Task: estimate the PBEsol + Boltzmann transport result for flat, adsorbate-free fcc Ir(221) surface (primitive surface cell) (remark: the same calculation in r2SCAN missed its lab check).
Answer: fraction of drift momentum lost in surface scattering, 1 - p (0 if specular) 0.729, thickness-normalized surface resistivity contribution, Δρ·t per surface, thick film, current-direction average 4.68 μΩ cm nm, (ρ_film − ρ_0)·t/2 for a thick film with two identical surfaces, j ∥ [1-10] 3.54 μΩ cm nm, (ρ_film − ρ_0)·t/2 for a thick film with two identical surfaces, j ∥ [11-4] 5.81 μΩ cm nm, non-specularity 1 − p of electron scattering, unrelaxed geometry (0 if specular) 0.707 and excess resistivity × film thickness per surface, thick-film limit, assuming completely diffuse surface scattering 6.41 μΩ cm nm

Task: estimate the r2SCAN + Boltzmann transport result for CsCl-type NiAl(110) roughened by a half-monolayer strip of its own atoms between two straight steps (steps about 12.1 Å apart, 70 Å² surface cell) (remark: this method missed its lab check on pure metals).
Answer: fraction of drift momentum lost in surface scattering, 1 - p (0 if specular) 0.578, thickness-normalized surface resistivity contribution, Δρ·t per surface, thick film, current-direction average 8.00 μΩ cm nm, thick-film resistivity increase times thickness per surface for current along [001], parallel to the steps 5.78 μΩ cm nm and single-surface contribution to Δρ·d in a thick film with [1-10] current transverse to the steps 10.22 μΩ cm nm

Q: What does LAK + Boltzmann transport give for the bare, flat (111) face of bcc molybdenum (155 Å² surface cell) (remark: the same calculation in r2SCAN missed its lab check)?
A: The fraction of drift momentum lost in surface scattering, 1 - p (0 if specular) is 0.948, the thickness-normalized surface resistivity contribution, Δρ·t per surface, thick film is 11.27 μΩ cm nm, the non-specularity 1 − p of electron scattering, unrelaxed geometry (0 if specular) is 0.906 and the excess resistivity × film thickness per surface, thick-film limit, assuming completely diffuse surface scattering is 11.89 μΩ cm nm.

Q: What does LAK + Boltzmann transport give for hcp Ru(10-11) with a flat, clean surface (cut with its top layer 0.34 Å above the next, 105 Å² surface cell) (remark: the same calculation in r2SCAN missed its lab check)?
A: The fraction of drift momentum lost in surface scattering, 1 - p (0 if specular) is 0.525, the thickness-normalized surface resistivity contribution, Δρ·t per surface, thick film, current-direction average is 4.72 μΩ cm nm, the (ρ_film − ρ_0)·t/2 for a thick film with two identical surfaces, j ∥ [1-210] is 3.95 μΩ cm nm, the (ρ_film − ρ_0)·t/2 for a thick film with two identical surfaces, j ∥ [10-1-2] is 5.49 μΩ cm nm, the non-specularity 1 − p of electron scattering, unrelaxed geometry (0 if specular) is 0.531 and the excess resistivity × film thickness per surface, thick-film limit, assuming completely diffuse surface scattering is 8.99 μΩ cm nm.

Q: What does PBEsol + Boltzmann transport give for RuAl(110) (CsCl structure type) with a single Cl atom adsorbed per surface supercell (101 Å² surface cell) (remark: the same calculation in r2SCAN missed its lab check on pure metals)?
A: The fraction of drift momentum lost in surface scattering, 1 - p (0 if specular) is 0.522, the thickness-normalized surface resistivity contribution, Δρ·t per surface, thick film, current-direction average is 5.68 μΩ cm nm, the (ρ_film − ρ_0)·t/2 for a thick film with two identical surfaces, j ∥ [001] is 1.79 μΩ cm nm, the (ρ_film − ρ_0)·t/2 for a thick film with two identical surfaces, j ∥ [1-10] is 9.58 μΩ cm nm, the defect cross-section for diffuse scattering is 10.4 Å² and the Δ(ρd) at 1 defect/nm², relative to the clean surface is 1.13 μΩ cm nm.

Q: What does LAK + Boltzmann transport give for Al/Pd-terminated B20 PdAl(100) with a flat, clean surface (cut with its top layer 0.96 Å above the next (Al/Pd) layer, primitive surface cell) (remark: the same calculation in r2SCAN missed its lab check on pure metals; leaves out conduction by topological surface states)?
A: The fraction of drift momentum lost in surface scattering, 1 - p (0 if specular) is 0.365, the thickness-normalized surface resistivity contribution, Δρ·t per surface, thick film, current-direction average is 12.63 μΩ cm nm, the thick-film resistivity increase times thickness per surface for current along the lower-resistivity of two perpendicular in-plane axes is 12.35 μΩ cm nm, the contribution of one surface to (ρ_film − ρ_bulk)·t at large thickness t, along the higher-resistivity of two orthogonal in-plane transport directions is 12.90 μΩ cm nm, the non-specularity 1 − p of electron scattering, unrelaxed geometry (0 if specular) is 0.348 and the excess resistivity × film thickness per surface, thick-film limit, assuming completely diffuse surface scattering is 34.59 μΩ cm nm.

Q: What does PBEsol + Boltzmann transport give for the (110) surface of fluorite PtAl2 with one O adatom per cell (148 Å² surface cell) (remark: the same calculation in r2SCAN missed its lab check on pure metals)?
A: The fraction of drift momentum lost in surface scattering, 1 - p (0 if specular) is 0.526, the thickness-normalized surface resistivity contribution, Δρ·t per surface, thick film, current-direction average is 7.63 μΩ cm nm, the (ρ_film − ρ_0)·t/2 for a thick film with two identical surfaces, j ∥ [1-10] is 6.99 μΩ cm nm, the (ρ_film − ρ_0)·t/2 for a thick film with two identical surfaces, j ∥ [001] is 8.27 μΩ cm nm, the defect cross-section for diffuse scattering is 24.9 Å² and the Δ(ρd) at 1 defect/nm², relative to the clean surface is 3.62 μΩ cm nm.

Task: estimate the LAK + Boltzmann transport result for D022 Al3V(112) with a flat, clean surface (primitive surface cell) (remark: the same calculation in r2SCAN missed its lab check on pure metals).
Answer: fraction of drift momentum lost in surface scattering, 1 - p (0 if specular) 0.585, thickness-normalized surface resistivity contribution, Δρ·t per surface, thick film, current-direction average 112.00 μΩ cm nm, (ρ_film − ρ_0)·t/2 for a thick film with two identical surfaces, j ∥ [11-1] 133.32 μΩ cm nm, (ρ_film − ρ_0)·t/2 for a thick film with two identical surfaces, j ∥ [1-10] 91.09 μΩ cm nm, non-specularity 1 − p of electron scattering, unrelaxed geometry (0 if specular) 0.567 and excess resistivity × film thickness per surface, thick-film limit, assuming completely diffuse surface scattering 191.47 μΩ cm nm

Q: What does PBEsol+SOC + Boltzmann transport give for I4/mmm Pt2Si(112) under a thin melt-quenched SiO2 layer (layer of 40 atoms per nm², mean of 2 samples, 137 Å² surface cell) (remark: the same calculation in r2SCAN missed its lab check on pure metals; a learned potential made the layer)?
A: The fraction of drift momentum lost in surface scattering, 1 - p (0 if specular) is 0.893, the thickness-normalized surface resistivity contribution, Δρ·t per surface, thick film, current-direction average is 27.81 μΩ cm nm, the (ρ_film − ρ_0)·t/2 for a thick film with two identical surfaces, j ∥ [11-1] is 25.74 μΩ cm nm and the (ρ_film − ρ_0)·t/2 for a thick film with two identical surfaces, j ∥ [1-10] is 29.91 μΩ cm nm.

Task: estimate the r2SCAN + Boltzmann transport result for Al-terminated θ-CuAl2(110) with one adsorbed N atom per cell (cut with its top layer 1.35 Å above the next (Al) layer, termination variant 1, 163 Å² surface cell) (remark: this method missed its lab check on pure metals).
Answer: fraction of drift momentum lost in surface scattering, 1 - p (0 if specular) 0.657, thickness-normalized surface resistivity contribution, Δρ·t per surface, thick film, current-direction average 8.60 μΩ cm nm, (ρ_film − ρ_0)·t/2 for a thick film with two identical surfaces, j ∥ [001] 7.73 μΩ cm nm, (ρ_film − ρ_0)·t/2 for a thick film with two identical surfaces, j ∥ [1-10] 9.48 μΩ cm nm, defect cross-section for diffuse scattering 44.1 Å² and Δ(ρd) at 1 defect/nm², relative to the clean surface 5.77 μΩ cm nm

Q: What does PBEsol+SOC + Boltzmann transport give for bcc W(110) under a monolayer of hexagonal BN (114 Å² surface cell) (remark: the same calculation in r2SCAN missed its lab check)?
A: The fraction of drift momentum lost in surface scattering, 1 - p (0 if specular) is 0.068, the thickness-normalized surface resistivity contribution, Δρ·t per surface, thick film, current-direction average is 1.06 μΩ cm nm, the (ρ_film − ρ_0)·t/2 for a thick film with two identical surfaces, j ∥ [001] is 0.55 μΩ cm nm and the (ρ_film − ρ_0)·t/2 for a thick film with two identical surfaces, j ∥ [1-10] is 1.59 μΩ cm nm.

Task: estimate the LAK + Boltzmann transport result for fcc rhodium (100) surface with one adsorbed carbon atom per cell (116 Å² surface cell) (remark: the same calculation in r2SCAN missed its lab check).
Answer: fraction of drift momentum lost in surface scattering, 1 - p (0 if specular) 0.562, thickness-normalized surface resistivity contribution, Δρ·t per surface, thick film 3.71 μΩ cm nm, defect cross-section for diffuse scattering 14.2 Å² and Δ(ρd) at 1 defect/nm², relative to the clean surface 0.94 μΩ cm nm

Q: What does r2SCAN + Boltzmann transport give for fcc Cu(111) with a thin Ta capping layer prepared by melt-quenching (layer of 26 atoms per nm², mean of 2 samples, 89 Å² surface cell) (remark: this method missed its lab check; a learned potential made the layer; so thin a layer can crystallize, which makes the result depend on the cell)?
A: The fraction of drift momentum lost in surface scattering, 1 - p (0 if specular) is 0.856 and the thickness-normalized surface resistivity contribution, Δρ·t per surface, thick film is 9.99 μΩ cm nm.

Task: estimate the LAK + Boltzmann transport result for atomically rough CsCl-structured RuSi(110) (self-adatom coverage 0.5 ML, random lattice sites) (mean of 2 samples, 96 Å² surface cell) (remark: the same calculation in r2SCAN missed its lab check on pure metals; a wider cell would probably scatter more).
Answer: fraction of drift momentum lost in surface scattering, 1 - p (0 if specular) 0.581, thickness-normalized surface resistivity contribution, Δρ·t per surface, thick film, current-direction average 18.77 μΩ cm nm, (ρ_film − ρ_0)·t/2 for a thick film with two identical surfaces, j ∥ [001] 17.33 μΩ cm nm and (ρ_film − ρ_0)·t/2 for a thick film with two identical surfaces, j ∥ [1-10] 20.22 μΩ cm nm

Task: estimate the LAK + Boltzmann transport result for Ti-terminated FeB-type TiSi(100) with a flat, clean surface (cut with its top layer 0.86 Å above the next (Si) layer, primitive surface cell) (remark: the same calculation in r2SCAN missed its lab check on pure metals).
Answer: fraction of drift momentum lost in surface scattering, 1 - p (0 if specular) 0.263, thickness-normalized surface resistivity contribution, Δρ·t per surface, thick film, current-direction average 15.14 μΩ cm nm, (ρ_film − ρ_0)·t/2 for a thick film with two identical surfaces, j ∥ [010] 16.53 μΩ cm nm, (ρ_film − ρ_0)·t/2 for a thick film with two identical surfaces, j ∥ [001] 13.75 μΩ cm nm, non-specularity 1 − p of electron scattering, unrelaxed geometry (0 if specular) 0.241 and excess resistivity × film thickness per surface, thick-film limit, assuming completely diffuse surface scattering 57.61 μΩ cm nm

Q: What does LAK + Boltzmann transport give for Si-terminated fluorite CoSi2(111) under a graphene monolayer (cut with its top layer 0.77 Å above the next (Co) layer, 147 Å² surface cell) (remark: the same calculation in r2SCAN missed its lab check on pure metals)?
A: The fraction of drift momentum lost in surface scattering, 1 - p (0 if specular) is 0.302 and the thickness-normalized surface resistivity contribution, Δρ·t per surface, thick film is 5.75 μΩ cm nm.

Q: What does LAK + Boltzmann transport give for NiSi(010) (MnP structure type) with a single O atom adsorbed per surface supercell (114 Å² surface cell) (remark: the same calculation in r2SCAN missed its lab check on pure metals)?
A: The fraction of drift momentum lost in surface scattering, 1 - p (0 if specular) is 0.717, the thickness-normalized surface resistivity contribution, Δρ·t per surface, thick film, current-direction average is 15.59 μΩ cm nm, the (ρ_film − ρ_0)·t/2 for a thick film with two identical surfaces, j ∥ [100] is 11.84 μΩ cm nm, the (ρ_film − ρ_0)·t/2 for a thick film with two identical surfaces, j ∥ [001] is 19.34 μΩ cm nm, the defect cross-section for diffuse scattering is 36.1 Å² and the Δ(ρd) at 1 defect/nm², relative to the clean surface is 7.86 μΩ cm nm.

Task: estimate the LAK + Boltzmann transport result for TiN-capped IrAl(110) in the CsCl structure, thin cap generated by melt-quench (layer of 43 atoms per nm², mean of 2 samples, 101 Å² surface cell) (remark: the same calculation in r2SCAN missed its lab check on pure metals; a learned potential made the layer; so thin a layer can crystallize, which makes the result depend on the cell; a wider cell would probably scatter more).
Answer: fraction of drift momentum lost in surface scattering, 1 - p (0 if specular) 0.396, thickness-normalized surface resistivity contribution, Δρ·t per surface, thick film, current-direction average 19.35 μΩ cm nm, (ρ_film − ρ_0)·t/2 for a thick film with two identical surfaces, j ∥ [001] 6.95 μΩ cm nm and (ρ_film − ρ_0)·t/2 for a thick film with two identical surfaces, j ∥ [1-10] 32.15 μΩ cm nm

Q: What does r2SCAN + Boltzmann transport give for fcc copper (110) surface with one adsorbed silicon atom per cell (108 Å² surface cell) (remark: this method missed its lab check)?
A: The fraction of drift momentum lost in surface scattering, 1 - p (0 if specular) is 0.450, the thickness-normalized surface resistivity contribution, Δρ·t per surface, thick film, current-direction average is 5.93 μΩ cm nm, the (ρ_film − ρ_0)·t/2 for a thick film with two identical surfaces, j ∥ [1-10] is 5.20 μΩ cm nm, the (ρ_film − ρ_0)·t/2 for a thick film with two identical surfaces, j ∥ [001] is 6.66 μΩ cm nm, the defect cross-section for diffuse scattering is 37.0 Å² and the Δ(ρd) at 1 defect/nm², relative to the clean surface is 4.86 μΩ cm nm.

Task: estimate the r2SCAN + Boltzmann transport result for hcp Ru(10-10) under a thin melt-quenched RuO2 layer (layer of 42 atoms per nm², mean of 2 samples, cut with its top layer 0.78 Å above the next, 92 Å² surface cell) (remark: this method missed its lab check; a learned potential made the layer).
Answer: fraction of drift momentum lost in surface scattering, 1 - p (0 if specular) 0.785, thickness-normalized surface resistivity contribution, Δρ·t per surface, thick film, current-direction average 5.31 μΩ cm nm, (ρ_film − ρ_0)·t/2 for a thick film with two identical surfaces, j ∥ [1-210] 7.20 μΩ cm nm and (ρ_film − ρ_0)·t/2 for a thick film with two identical surfaces, j ∥ [0001] 3.43 μΩ cm nm

Q: What does r2SCAN + Boltzmann transport give for Ni-terminated δ-Ni2Si(001) with a flat, clean surface (cut with its top layer 0.38 Å above the next (Si) layer, primitive surface cell) (remark: this method missed its lab check on pure metals)?
A: The fraction of drift momentum lost in surface scattering, 1 - p (0 if specular) is 0.247, the thickness-normalized surface resistivity contribution, Δρ·t per surface, thick film, current-direction average is 4.49 μΩ cm nm, the (ρ_film − ρ_0)·t/2 for a thick film with two identical surfaces, j ∥ [010] is 5.70 μΩ cm nm, the (ρ_film − ρ_0)·t/2 for a thick film with two identical surfaces, j ∥ [100] is 3.29 μΩ cm nm, the non-specularity 1 − p of electron scattering, unrelaxed geometry (0 if specular) is 0.245 and the excess resistivity × film thickness per surface, thick-film limit, assuming completely diffuse surface scattering is 18.21 μΩ cm nm.

Task: estimate the r2SCAN + Boltzmann transport result for PtSi(010), MnP structure type, smooth bare surface (primitive surface cell) (remark: this method missed its lab check on pure metals).
Answer: fraction of drift momentum lost in surface scattering, 1 - p (0 if specular) 0.295, thickness-normalized surface resistivity contribution, Δρ·t per surface, thick film, current-direction average 8.60 μΩ cm nm, (ρ_film − ρ_0)·t/2 for a thick film with two identical surfaces, j ∥ [100] 10.94 μΩ cm nm, (ρ_film − ρ_0)·t/2 for a thick film with two identical surfaces, j ∥ [001] 6.32 μΩ cm nm, non-specularity 1 − p of electron scattering, unrelaxed geometry (0 if specular) 0.290 and excess resistivity × film thickness per surface, thick-film limit, assuming completely diffuse surface scattering 29.11 μΩ cm nm

Task: estimate the r2SCAN + Boltzmann transport result for thin melt-quenched TaN film on hcp Ru(0001) (layer of 43 atoms per nm², mean of 2 samples, 101 Å² surface cell) (remark: this method missed its lab check; a learned potential made the layer).
Answer: fraction of drift momentum lost in surface scattering, 1 - p (0 if specular) 0.756 and thickness-normalized surface resistivity contribution, Δρ·t per surface, thick film 5.40 μΩ cm nm

Q: What does LAK + Boltzmann transport give for Co/Si-terminated B20 CoSi(100) with a flat, clean surface (cut with its top layer 1.32 Å above the next (Co/Si) layer, primitive surface cell) (remark: the same calculation in r2SCAN missed its lab check on pure metals; leaves out conduction by topological surface states)?
A: The fraction of drift momentum lost in surface scattering, 1 - p (0 if specular) is 0.167, the thickness-normalized surface resistivity contribution, Δρ·t per surface, thick film, current-direction average is 38.90 μΩ cm nm, the thick-film resistivity increase times thickness per surface for current along the lower-resistivity of two perpendicular in-plane axes is 37.32 μΩ cm nm, the contribution of one surface to (ρ_film − ρ_bulk)·t at large thickness t, along the higher-resistivity of two orthogonal in-plane transport directions is 40.49 μΩ cm nm, the non-specularity 1 − p of electron scattering, unrelaxed geometry (0 if specular) is 0.171 and the excess resistivity × film thickness per surface, thick-film limit, assuming completely diffuse surface scattering is 233.33 μΩ cm nm.